Relaxed structures from a DFT study of an O vacancy near the interface of amorphous Al2O3 on bixbyite In2O3(001)

They can include metastable forms and reference structures, such as a clean host or a free molecule. Learned potentials proposed many of the starting structures, and made any amorphous part.

A periodic cell (Al88In96O275, charge +1, net moment 1 μB), relaxed in HSE06:
459
Lattice="10.1571 10.1571 0 -10.1571 10.1571 0 0 0 26.5713" pbc="T T T"
O -0.568 13.387 0
O -3.701 4.003 0.18
O -3.727 14.153 0.168
O 1.963 4.487 0.272
O 1.953 14.655 0.27
O -6.28 9.504 0.359
O 3.877 9.49 0.364
In -7.47 7.795 0.962
In 2.684 7.791 0.964
In -2.277 2.701 1.128
In 0.094 4.953 1.106
In 0.216 9.848 1.089
In -2.287 12.854 1.126
In 0.094 15.109 1.101
In 0.22 20.017 1.081
In -2.538 7.762 1.156
In 7.626 7.771 1.157
In 2.72 2.784 1.26
In -4.798 5.443 1.275
In 5.377 5.443 1.293
In -4.857 10.739 1.252
In 5.296 10.739 1.255
In 2.716 12.951 1.252
O -0.838 1.257 2.103
O 1.205 6.437 2.144
O -3.837 9.101 2.135
O 6.32 9.102 2.133
O -0.844 11.407 2.108
O 1.2 16.599 2.145
O -5.959 14.21 2.247
O 4.195 14.209 2.246
O -6.145 6.803 2.332
O 4.016 6.802 2.332
O -8.438 9.185 2.415
O 1.718 9.175 2.419
O -1.412 4.141 2.49
O -3.356 6.351 2.532
O -1.075 8.671 2.479
O -1.42 14.297 2.485
O -3.346 16.516 2.536
O -1.074 18.838 2.479
O -6.486 11.502 2.558
O 3.666 11.504 2.557
O -3.657 11.895 2.633
O 6.501 11.894 2.634
O 1.374 3.64 2.688
O 1.369 13.797 2.688
In 2.66 5.251 3.326
In -2.331 10.288 3.334
In 7.827 10.292 3.333
In 2.655 15.409 3.323
In -0.175 2.682 3.696
In -4.632 7.772 3.674
In 0.484 7.762 3.657
In 5.527 7.777 3.676
In -0.179 12.836 3.692
In 0.484 17.923 3.654
In -5.238 12.842 3.774
In 4.916 12.843 3.772
In -7.489 10.317 4.002
In 2.667 10.319 4.001
In -2.365 5.23 4.07
In -2.36 15.388 4.072
O 1.352 1.704 4.84
O -1.048 6.811 4.806
O -6.15 8.731 4.761
O 4.007 8.731 4.761
O 1.349 11.861 4.84
O -3.713 13.845 4.832
O 6.442 13.843 4.831
O -1.047 16.971 4.808
O 3.66 4.141 4.916
O 1.73 6.363 4.882
O -3.366 9.195 4.857
O 6.791 9.197 4.857
O -1.411 11.436 4.872
O 8.749 11.436 4.87
O 3.657 14.298 4.915
O 1.729 16.521 4.881
O -3.838 6.443 5.237
O 6.321 6.444 5.237
O -8.903 9.115 5.208
O 1.255 9.115 5.209
O -0.954 4.038 5.264
O -6.057 11.496 5.282
O 4.098 11.497 5.283
O -0.951 14.196 5.262
In 0.154 0.497 6.225
In -2.383 2.699 6.233
In 2.687 2.708 6.232
In 0.156 5.59 6.226
In -7.486 7.78 6.217
In -2.403 7.784 6.212
In 2.672 7.782 6.219
In 7.755 7.784 6.213
In -4.929 9.97 6.212
In 5.227 9.971 6.213
In 0.154 10.656 6.226
In -2.38 12.858 6.234
In 2.684 12.866 6.232
In -4.937 15.063 6.245
In 5.217 15.062 6.243
In 0.158 15.748 6.226
O 1.268 4.053 7.206
O -6.065 6.441 7.199
O 4.094 6.443 7.199
O -0.976 9.125 7.176
O -3.817 11.523 7.181
O 6.339 11.52 7.184
O 1.266 14.21 7.211
O -0.976 19.28 7.178
O -6.518 9.207 7.543
O 3.64 9.207 7.547
O -1.043 1.725 7.637
O -3.366 4.125 7.557
O -1.428 6.365 7.552
O 1.333 6.82 7.646
O -3.752 8.758 7.622
O 6.406 8.755 7.623
O -8.444 11.442 7.585
O 1.713 11.444 7.589
O -1.041 11.888 7.641
O -3.362 14.284 7.56
O -1.428 16.521 7.556
O 1.333 16.977 7.646
O -6.132 13.827 7.676
O 4.021 13.826 7.677
In 2.679 5.245 8.432
In -2.406 10.329 8.398
In 7.752 10.325 8.401
In 2.677 15.403 8.435
In -5.301 7.797 8.746
In 4.859 7.796 8.749
In 0.493 2.704 8.757
In -0.212 7.788 8.757
In -4.588 12.864 8.774
In 0.494 12.864 8.764
In 5.565 12.862 8.773
In -0.214 17.941 8.761
In -2.397 5.249 9.085
In -7.488 10.321 9.104
In 2.673 10.326 9.106
In -2.391 15.405 9.091
O -3.753 6.825 9.826
O 6.408 6.825 9.837
O -1.052 3.663 9.858
O 1.32 8.765 9.891
O -1.439 9.217 9.926
O 8.714 9.21 9.932
O -3.369 11.446 9.937
O 6.784 11.441 9.937
O -6.146 11.888 9.926
O 4.011 11.889 9.935
O -1.045 13.823 9.874
O 1.319 18.917 9.889
O 1.703 4.127 9.977
O 3.63 6.387 9.959
O 1.703 14.288 9.986
O 3.627 16.546 9.961
O -3.799 4.067 10.297
O -0.976 6.438 10.319
O -6.081 9.154 10.313
O 4.078 9.154 10.316
O -3.792 14.225 10.301
O -0.973 16.591 10.332
O 1.242 1.361 10.351
O 1.246 11.523 10.357
In -2.389 2.712 11.27
In 2.668 2.679 11.332
In 0.125 4.879 11.282
In -4.92 5.609 11.268
In 5.242 5.607 11.27
In -7.484 7.823 11.296
In -2.445 7.799 11.258
In 2.674 7.823 11.291
In 7.716 7.788 11.276
In 0.108 10.004 11.295
In -4.968 10.692 11.311
In 5.192 10.688 11.318
In 2.67 12.845 11.341
In -2.38 12.873 11.278
In 0.13 15.038 11.305
In 0.107 20.152 11.296
O -3.877 9.144 12.218
O 6.277 9.134 12.231
O -6.032 14.193 12.159
O 4.126 14.198 12.17
O 1.225 6.427 12.319
O 1.229 16.584 12.346
O -0.999 1.364 12.372
O -0.99 11.529 12.383
O -1.42 4.122 12.612
O -3.37 6.377 12.584
O -1.076 8.774 12.622
O -3.744 11.97 12.627
O 6.409 11.963 12.632
O -1.412 14.277 12.645
O -3.373 16.52 12.608
O -1.076 18.926 12.635
O 1.347 3.648 12.739
O -6.141 6.878 12.678
O 4.016 6.873 12.675
O -8.493 9.189 12.657
O 1.662 9.183 12.668
O -6.55 11.466 12.839
O 3.607 11.465 12.845
O 1.35 13.808 12.756
In 2.727 5.263 13.346
In -2.494 10.29 13.421
In 7.66 10.274 13.43
In 2.73 15.433 13.382
In 0.373 7.737 13.76
In -5.248 12.882 13.838
In 4.905 12.89 13.84
In 0.381 17.899 13.784
In -0.184 2.721 13.884
In 5.507 7.735 13.921
In -4.652 7.759 13.91
In -0.174 12.888 13.915
In -2.308 5.315 14.119
In -2.311 15.454 14.155
In -7.61 10.217 14.271
In 2.555 10.217 14.267
O 3.839 4.263 14.801
O 3.823 14.419 14.816
O -1.247 6.98 14.853
O 6.969 8.938 14.888
O -3.179 8.957 14.866
O -1.244 17.117 14.855
O 4.138 9.026 14.99
O -6.005 9.056 14.977
O 1.035 1.407 15.071
O -3.472 3.56 15.071
O 1.041 11.541 15.076
O -3.48 13.733 15.088
O -4.054 6.153 15.221
O 2.089 6.262 15.199
O -1.498 11.275 15.213
O 8.65 11.271 15.202
O -4.372 11.402 15.197
O 5.77 11.381 15.202
O -0.841 4.163 15.275
O 6.097 6.152 15.272
O -0.85 14.293 15.349
O 2.11 16.424 15.253
O 1.086 19.049 15.433
O 1.099 8.863 15.454
Al 7.218 12.146 15.77
Al -2.924 12.166 15.78
Al 7.997 8.036 15.936
Al -2.172 8.062 15.934
Al -0.041 0.157 16.084
Al -5.397 10.299 16.079
Al -0.039 10.329 16.088
Al 4.751 10.275 16.076
Al -4.19 4.74 16.209
Al 3.024 4.932 16.221
O -6.835 11.325 16.247
O 3.319 11.294 16.259
Al -4.185 14.889 16.259
Al 3.022 15.077 16.283
O 1.579 3.876 16.416
O 1.574 14.006 16.423
Al 1.609 7.338 16.576
Al 1.887 2.074 16.702
Al 0.009 4.765 16.663
Al 1.903 12.227 16.728
Al 0.022 14.913 16.73
Al 1.649 17.446 16.669
O -1.014 9.039 16.915
O -1.037 19.196 16.913
O 4.598 14.243 17.117
O 0.107 6.483 17.177
O -5.587 14.278 17.179
O 0.092 16.646 17.21
O -2.771 4.887 17.368
O -3.108 7.617 17.353
O 7.082 7.584 17.376
O -2.748 15.028 17.402
O 0.619 1.052 17.523
O 2.886 6.201 17.535
O 0.643 11.191 17.535
O -2.901 12.235 17.545
O 7.228 12.198 17.543
O -4.605 9.906 17.581
O 5.514 9.86 17.605
O 2.836 16.275 17.637
O 1.435 18.646 18.032
O 1.487 8.416 18.083
O -0.504 3.855 18.191
O -0.424 14.078 18.331
Al -0.327 18.255 18.349
Al -2.253 3.476 18.361
Al -2.601 6.321 18.386
Al -0.313 8.128 18.355
Al -2.199 13.625 18.429
O 2.381 2.77 18.461
Al 5.939 8.337 18.541
O 2.439 12.913 18.468
Al -2.664 16.435 18.453
Al -4.313 8.314 18.574
Al -6.056 13.343 18.601
Al 4.152 13.361 18.562
Al -3.675 10.989 18.704
Al 6.478 10.992 18.737
O -6.025 8.002 18.966
Al 0.924 3.516 19.241
Al 2.852 5.797 19.227
Al -7.57 8.71 19.349
Al 2.729 8.692 19.303
Al -9.411 10.815 19.259
Al 0.775 10.832 19.277
O -3.958 6.611 19.406
O 6.031 6.665 19.382
O -1.273 6.947 19.429
O -5.181 11.976 19.384
O 4.991 11.966 19.383
Al 1.089 13.736 19.353
Al 3.366 16.389 19.387
O -1.331 17.091 19.459
O -3.344 9.435 19.59
O 6.814 9.427 19.601
O -0.417 9.519 19.607
O -0.442 19.66 19.606
O -3.25 3.909 19.715
O -3.284 14.142 19.712
O 4.282 14.73 19.651
O 4.029 4.539 19.761
O -7.712 10.415 19.779
O 2.473 10.372 19.776
O 1.44 5.021 19.955
O -2.44 11.648 19.987
O 0.25 2.148 20.14
O 7.698 11.608 20.055
O 0.327 12.325 20.167
O 2.528 7.224 20.272
O 1.885 15.014 20.265
O 2.11 17.472 20.297
Al -4.229 5.327 20.599
Al -1.924 9.85 20.648
Al 8.238 9.838 20.672
Al -4.197 15.569 20.702
Al -6.194 11.175 20.803
Al 3.943 11.16 20.793
Al -3.613 12.744 20.921
Al 6.469 12.742 20.928
O -5.87 6.282 21.206
Al -1.613 6.794 21.238
Al -1.539 16.967 21.282
Al 3.678 14.396 21.401
Al -0.941 2.257 21.538
O 3.107 12.627 21.509
Al 3.851 4.258 21.594
O 4.51 6.118 21.579
Al 1.641 6.183 21.627
Al -0.825 12.427 21.578
O -6.985 12.639 21.593
Al 1.703 16.323 21.649
O -2.853 5.679 21.727
O -4.561 11.38 21.727
O 5.533 11.391 21.744
O -2.779 15.852 21.737
O -2.267 8.385 21.784
O 7.893 8.384 21.808
O -6.398 9.521 21.787
O 3.778 9.468 21.783
O -4.6 14.055 21.806
O 5.436 14.116 21.786
O -0.11 6.172 21.992
O -0.966 10.697 22.003
O 9.173 10.694 22.019
O -0.061 16.291 22.012
O -2.425 2.949 22.117
O -2.325 13.122 22.088
Al -6.149 7.737 22.204
Al 4.029 7.67 22.242
O 0.108 3.395 22.448
O 2.373 4.695 22.444
O 0.196 13.555 22.506
O 2.52 14.835 22.696
Al 1.784 2.861 22.752
O 2.382 7.376 22.824
Al 1.865 13.013 22.834
O -8.663 11.148 22.935
O 1.519 11.121 22.949
O 2.425 17.522 22.869
Al -3.219 4.253 23.094
Al -3.144 14.38 23.114
Al 2.962 10.134 23.208
Al -7.206 10.195 23.207
Al -3.2 8.318 23.343
Al 0.014 0.1 23.408
Al -0.183 4.962 23.379
Al 6.953 8.333 23.372
Al 0.021 10.247 23.405
Al -0.141 15.123 23.409
O -4.914 7.753 23.488
Al -4.395 11.354 23.478
Al 5.738 11.369 23.492
O 5.235 7.792 23.571
O 0.13 8.592 23.965
O -3.229 10.038 23.986
O 6.925 10.061 23.989
O 0.135 18.755 23.964
O -6.016 11.101 24.127
O 4.117 11.084 24.128
O -1.707 4.707 24.154
O -4.014 5.413 24.182
O -3.942 12.891 24.174
O 6.158 12.914 24.179
O -1.67 14.858 24.176
O -3.978 15.553 24.175
O -2.186 7.418 24.441
O -2.179 17.579 24.449
O 1.632 3.221 24.53
O 0.897 5.881 24.524
Al 1.768 7.706 24.541
Al 1.787 17.885 24.549
O 1.672 13.317 24.607
O 0.901 16.047 24.567
O 2.528 9.34 24.664
O -7.64 9.383 24.654
O -0.647 1.088 24.782
O -0.65 11.233 24.776
Al -5.307 6.372 24.912
Al 4.865 6.357 24.884
O 4.099 4.569 25.165
Al 2.33 4.902 25.193
Al -2.639 5.844 25.247
Al 2.346 15.035 25.171
O 4.125 14.766 25.322
Al -2.624 16.003 25.252
O 3.15 6.79 25.449
Al -0.689 7.809 25.411
Al -2.21 10.526 25.385
Al 7.949 10.542 25.387
Al -0.679 17.974 25.412
O 3.163 16.998 25.471
Al 0.49 2.301 25.562
Al 0.482 12.425 25.588
Al -4.888 13.438 25.561
Al 5.273 13.439 25.602
Al 3.237 10.637 25.758
Al -6.91 10.658 25.755
O -4.108 6.735 26.302
O 6.042 6.712 26.298
O 0.905 8.077 26.327
O -1.516 9.175 26.328
O 8.637 9.183 26.325
O 0.905 18.266 26.334
O -5.93 12.186 26.435
O 4.221 12.171 26.442
O -1.345 6.366 26.541
O -3.196 11.328 26.533
O 1.597 11.333 26.536
O 6.957 11.343 26.531
O -8.547 11.374 26.514
O -1.342 16.53 26.549
O -0.561 3.247 26.563

A periodic cell (Al88In96O275), relaxed in HSE06:
459
Lattice="10.1571 10.1571 0 -10.1571 10.1571 0 0 0 26.5713" pbc="T T T"
O -0.571 13.372 0.005
O -3.693 3.993 0.18
O -3.746 14.13 0.181
O 1.963 4.476 0.265
O 1.949 14.659 0.254
O -6.286 9.494 0.356
O 3.877 9.484 0.375
In -7.477 7.783 0.946
In 2.687 7.78 0.955
In -2.275 2.691 1.127
In 0.094 4.944 1.095
In -2.543 7.751 1.149
In 7.618 7.764 1.146
In 0.214 9.834 1.084
In -2.292 12.844 1.125
In 0.092 15.105 1.086
In 0.217 20.006 1.072
In -4.861 10.73 1.249
In 2.713 12.955 1.241
In 2.718 2.775 1.252
In -4.806 5.434 1.261
In 5.371 5.438 1.286
In 5.294 10.736 1.259
O -0.838 1.246 2.103
O 1.202 6.423 2.146
O -3.841 9.092 2.134
O 6.319 9.096 2.134
O -0.844 11.395 2.111
O 1.195 16.593 2.142
O -5.965 14.206 2.247
O 4.192 14.206 2.245
O -6.151 6.798 2.324
O 4.014 6.796 2.334
O -8.441 9.178 2.412
O 1.716 9.165 2.422
O -1.411 4.133 2.49
O -3.364 6.341 2.528
O -1.081 8.66 2.479
O -1.422 14.291 2.482
O -3.35 16.51 2.532
O -1.078 18.829 2.475
O -6.489 11.496 2.556
O 3.661 11.505 2.559
O -3.661 11.886 2.637
O 6.5 11.889 2.638
O 1.374 3.628 2.685
O 1.368 13.794 2.682
In 2.656 5.243 3.323
In -2.332 10.281 3.331
In 7.828 10.284 3.331
In 2.651 15.407 3.317
In 0.482 17.92 3.649
In -0.176 2.676 3.693
In -4.636 7.766 3.668
In 0.484 7.756 3.653
In 5.525 7.772 3.673
In -0.181 12.832 3.685
In -5.24 12.839 3.77
In 4.912 12.841 3.77
In -7.492 10.313 3.998
In 2.663 10.316 3.998
In -2.367 5.227 4.065
In -2.36 15.385 4.067
O 1.351 1.701 4.841
O -1.05 6.809 4.806
O -6.151 8.727 4.76
O 4.007 8.73 4.76
O 1.346 11.862 4.839
O -3.715 13.843 4.831
O 6.439 13.843 4.829
O -1.048 16.969 4.808
O 3.659 4.137 4.917
O 1.73 6.36 4.882
O -3.369 9.192 4.856
O 6.791 9.193 4.857
O -1.413 11.434 4.872
O 8.748 11.433 4.869
O 3.654 14.299 4.914
O 1.728 16.519 4.88
O -3.84 6.442 5.235
O 6.321 6.441 5.236
O -8.905 9.113 5.207
O 1.252 9.114 5.21
O -0.954 4.036 5.263
O -6.059 11.493 5.281
O 4.094 11.496 5.284
O -0.951 14.195 5.26
In 0.154 0.496 6.226
In -2.383 2.699 6.231
In 2.688 2.706 6.233
In 0.155 5.59 6.226
In -7.487 7.78 6.218
In -2.405 7.784 6.211
In 2.671 7.782 6.218
In 7.754 7.782 6.214
In -4.93 9.969 6.212
In 5.226 9.971 6.211
In 0.152 10.658 6.226
In -2.381 12.857 6.233
In 2.681 12.868 6.232
In -4.937 15.062 6.244
In 5.215 15.064 6.242
In 0.157 15.749 6.226
O 1.27 4.053 7.205
O -6.065 6.444 7.201
O 4.094 6.443 7.197
O -0.979 9.127 7.176
O -3.818 11.523 7.183
O 6.339 11.521 7.177
O 1.265 14.213 7.213
O -0.976 19.28 7.178
O -6.52 9.209 7.546
O 3.639 9.209 7.545
O -1.041 1.727 7.635
O -3.365 4.129 7.554
O -1.429 6.369 7.551
O 1.332 6.821 7.646
O -3.753 8.759 7.622
O 6.405 8.756 7.622
O -8.443 11.442 7.588
O 1.71 11.447 7.588
O -1.042 11.891 7.642
O -3.36 14.285 7.561
O -1.427 16.523 7.558
O 1.331 16.979 7.646
O -6.131 13.827 7.677
O 4.019 13.831 7.675
In 2.68 5.247 8.434
In -2.407 10.332 8.402
In 7.752 10.326 8.4
In 2.676 15.408 8.44
In 0.495 2.705 8.76
In -5.304 7.803 8.753
In -0.211 7.793 8.759
In 4.859 7.799 8.75
In -4.585 12.866 8.779
In 0.492 12.869 8.769
In 5.566 12.868 8.77
In -0.214 17.944 8.766
In -2.398 5.257 9.086
In -7.487 10.324 9.111
In 2.672 10.331 9.106
In -2.39 15.409 9.096
O -3.752 6.836 9.829
O 6.409 6.829 9.836
O -1.049 3.671 9.852
O 1.321 8.771 9.889
O -1.436 9.224 9.929
O 8.716 9.214 9.933
O -3.367 11.452 9.941
O 6.786 11.45 9.924
O -6.144 11.891 9.929
O 4.008 11.897 9.926
O -1.045 13.828 9.883
O 1.319 18.919 9.894
O 1.705 4.128 9.976
O 3.631 6.392 9.957
O 1.699 14.296 9.988
O 3.622 16.555 9.964
O -3.8 4.078 10.292
O -0.974 6.444 10.318
O -6.081 9.16 10.32
O 4.078 9.16 10.311
O -3.789 14.23 10.303
O -0.972 16.595 10.334
O 1.243 1.363 10.355
O 1.245 11.529 10.356
In -2.383 2.721 11.264
In 2.673 2.682 11.339
In 0.129 4.886 11.285
In -4.919 5.62 11.273
In 5.245 5.613 11.276
In -7.489 7.831 11.311
In -2.437 7.808 11.267
In 2.676 7.83 11.294
In 7.715 7.796 11.281
In 0.113 10.01 11.304
In -4.966 10.698 11.322
In 5.189 10.699 11.313
In -2.377 12.882 11.289
In 2.669 12.854 11.343
In 0.129 15.046 11.319
In 0.107 20.154 11.309
O 6.277 9.146 12.218
O -3.867 9.155 12.226
O -6.029 14.199 12.159
O 4.121 14.214 12.165
O 1.229 6.434 12.321
O -1.001 1.371 12.372
O -0.986 11.539 12.391
O 1.216 16.596 12.368
O -1.414 4.129 12.608
O -3.364 6.384 12.583
O -1.064 8.78 12.627
O -3.741 11.981 12.632
O 6.406 11.982 12.604
O -3.37 16.527 12.61
O -1.081 18.93 12.642
O 1.349 3.652 12.737
O -6.137 6.888 12.681
O 4.018 6.876 12.672
O -8.499 9.193 12.668
O 1.672 9.195 12.667
O -1.413 14.287 12.662
O -6.542 11.468 12.841
O 3.608 11.479 12.829
O 1.349 13.817 12.761
In 2.729 5.268 13.354
In -2.483 10.302 13.436
In 7.647 10.29 13.432
In 2.728 15.446 13.393
In 0.392 7.746 13.775
In -5.238 12.89 13.849
In 4.91 12.907 13.831
In 0.353 17.902 13.817
In -0.177 2.723 13.89
In 5.5 7.742 13.925
In -4.64 7.765 13.918
In -0.171 12.9 13.935
In -2.296 5.323 14.121
In -2.308 15.47 14.178
In -7.608 10.217 14.28
In 2.562 10.237 14.273
O 3.833 4.25 14.799
O 3.838 14.434 14.814
O -1.236 6.988 14.851
O -3.161 8.963 14.871
O 6.951 8.955 14.876
O -1.281 17.143 14.903
O -5.989 9.066 14.977
O 4.152 9.054 14.972
O 1.035 1.4 15.07
O -3.452 3.578 15.059
O 5.798 11.406 15.14
O 1.043 11.555 15.084
O -3.462 13.75 15.118
O -4.05 6.159 15.217
O 2.103 6.266 15.201
O -1.489 11.284 15.229
O 8.656 11.27 15.2
O -4.355 11.418 15.199
O -0.825 4.176 15.27
O 6.086 6.153 15.267
O 2.124 16.432 15.26
O -0.829 14.314 15.368
O 1.09 19.052 15.443
O 1.12 8.874 15.455
Al -2.91 12.179 15.805
Al 7.232 12.162 15.766
Al -2.143 8.076 15.94
Al 7.917 8.059 15.985
Al 4.788 10.31 16.047
Al -0.05 0.146 16.091
Al -5.381 10.314 16.076
Al -0.012 10.328 16.107
Al -4.17 4.747 16.207
Al 3.03 4.91 16.227
O -6.831 11.321 16.24
O 3.346 11.332 16.206
Al -4.17 14.91 16.289
Al 3.052 15.091 16.291
O 1.58 3.861 16.401
O 1.603 14.02 16.441
Al 1.646 7.333 16.601
Al 1.888 2.068 16.705
Al 0.025 4.772 16.664
Al 1.93 12.233 16.738
Al 1.682 17.454 16.683
Al 0.05 14.918 16.756
O -0.985 9.035 16.927
O -1.053 19.183 16.923
O 4.623 14.246 17.116
O 0.122 6.49 17.177
O -5.572 14.263 17.181
O 0.142 16.645 17.229
O -3.1 7.628 17.341
O -2.746 4.903 17.354
O 6.94 7.646 17.399
O -2.75 15.09 17.441
O 0.617 1.046 17.521
O 2.876 6.149 17.54
O 5.612 9.989 17.535
O 0.692 11.171 17.547
O 7.268 12.239 17.53
O -4.561 9.934 17.562
O -2.877 12.264 17.569
O 2.925 16.32 17.626
O 1.44 18.662 18.033
O 1.54 8.396 18.102
O -0.482 3.87 18.194
O -0.405 14.069 18.346
Al -0.32 18.249 18.349
Al -2.231 3.501 18.363
Al -2.61 6.329 18.38
Al -0.259 8.105 18.369
Al -2.19 13.68 18.435
O 2.391 2.766 18.455
Al -4.29 8.348 18.545
O 2.469 12.906 18.47
Al -2.732 16.536 18.468
Al 5.68 8.399 18.601
Al -6.043 13.337 18.613
Al 4.176 13.371 18.566
Al -3.645 11 18.718
Al 6.521 11.003 18.708
O -6.004 8.089 18.957
Al 0.944 3.525 19.245
Al 2.896 5.814 19.248
Al 2.98 8.66 19.199
Al -9.421 10.816 19.261
Al 0.846 10.756 19.287
O -4.014 6.592 19.35
O -1.287 6.935 19.428
Al -7.582 8.715 19.36
O -5.179 11.954 19.386
O 5.043 12.013 19.409
Al 1.099 13.68 19.376
Al 3.544 16.483 19.356
O -1.337 17.104 19.446
O 6.033 6.639 19.471
O -3.322 9.425 19.58
O 6.778 9.444 19.598
O -0.394 9.486 19.617
O 4.265 14.752 19.647
O -0.443 19.655 19.607
O -3.243 3.933 19.707
O -3.284 14.092 19.738
O 4.04 4.518 19.782
O 2.54 10.336 19.762
O -7.728 10.414 19.795
O 1.46 5.032 19.952
O -2.424 11.611 20.024
O 7.731 11.627 20.043
O 0.258 2.154 20.133
O 0.35 12.258 20.167
O 2.154 17.411 20.246
O 2.581 7.226 20.304
O 1.865 14.899 20.368
Al -4.233 5.33 20.604
Al -1.9 9.832 20.645
Al 8.208 9.817 20.652
Al -4.184 15.532 20.73
Al 3.954 11.11 20.783
Al -6.191 11.168 20.805
Al -3.596 12.714 20.944
Al 6.437 12.736 20.895
O -5.815 6.338 21.18
Al -1.605 6.786 21.238
Al -1.548 16.949 21.269
Al 3.633 14.351 21.374
Al -0.982 2.242 21.498
O 3.111 12.583 21.52
Al 3.858 4.248 21.622
O 4.516 6.056 21.641
Al 1.648 6.183 21.606
Al -0.811 12.392 21.57
O -6.985 12.622 21.606
Al 1.711 16.293 21.615
O -2.86 5.686 21.722
O -4.561 11.354 21.736
O 5.542 11.374 21.742
O -2.266 8.373 21.785
O 7.882 8.362 21.801
O -6.407 9.516 21.789
O 3.795 9.46 21.823
O -4.591 14.015 21.832
O 5.411 14.116 21.768
O -2.756 15.81 21.764
O -0.107 6.161 21.987
O -0.952 10.667 22.017
O 9.149 10.681 22.006
O -0.055 16.286 21.994
O -2.454 2.946 22.097
O -2.308 13.085 22.113
Al 4.009 7.65 22.195
Al -6.14 7.742 22.211
O 0.08 3.373 22.431
O 2.35 4.674 22.443
O 0.206 13.536 22.503
Al 1.759 2.852 22.733
O 2.563 14.816 22.746
O 2.38 7.354 22.836
Al 1.873 12.989 22.841
O 2.422 17.506 22.838
O -8.682 11.139 22.933
O 1.523 11.106 22.977
Al -3.232 4.238 23.082
Al -3.128 14.356 23.12
Al 2.971 10.121 23.224
Al -7.218 10.199 23.201
Al -3.195 8.303 23.343
Al -0.008 0.093 23.39
Al -0.182 4.944 23.365
Al 6.938 8.317 23.359
Al 0.029 10.228 23.416
Al -0.139 15.114 23.387
O -4.913 7.748 23.503
Al -4.397 11.336 23.484
Al 5.734 11.358 23.484
O 5.226 7.763 23.555
O 0.134 8.573 23.976
O -3.232 10.019 23.994
O 6.914 10.044 23.99
O 0.131 18.749 23.955
O -1.711 4.693 24.142
O -6.023 11.093 24.129
O 4.12 11.077 24.148
O -4.018 5.4 24.177
O -3.931 12.863 24.192
O 6.154 12.903 24.177
O -1.655 14.846 24.183
O -3.971 15.519 24.192
O -2.184 7.401 24.44
O -2.185 17.573 24.445
O 1.609 3.212 24.519
O 0.881 5.871 24.533
Al 1.773 7.692 24.537
Al 1.784 17.868 24.52
O -7.639 9.366 24.641
O 1.672 13.299 24.615
O 0.899 16.043 24.552
O 2.528 9.328 24.681
O -0.661 1.074 24.777
O -0.65 11.212 24.789
Al 4.863 6.348 24.857
Al -5.305 6.366 24.907
O 4.086 4.553 25.137
Al 2.352 15.021 25.14
Al 2.319 4.887 25.179
Al -2.636 5.825 25.237
Al -2.616 15.997 25.243
Al -0.684 7.784 25.411
Al -2.211 10.507 25.388
Al 7.937 10.527 25.382
O 4.134 14.762 25.355
Al -0.68 17.967 25.402
Al 0.478 2.284 25.55
O 3.15 6.778 25.457
O 3.16 16.991 25.45
Al 0.479 12.412 25.589
Al -4.895 13.434 25.552
Al 5.277 13.427 25.604
Al -6.915 10.642 25.747
Al 3.237 10.629 25.764
O -4.106 6.728 26.299
O 6.039 6.703 26.293
O 0.901 8.065 26.341
O -1.518 9.152 26.328
O 8.632 9.171 26.322
O 0.9 18.261 26.329
O -5.934 12.175 26.433
O -1.347 6.346 26.541
O -3.19 11.303 26.548
O 1.596 11.326 26.545
O 6.955 11.331 26.535
O -8.553 11.361 26.504
O 4.223 12.165 26.453
O -1.343 16.522 26.545
O -0.561 3.231 26.563
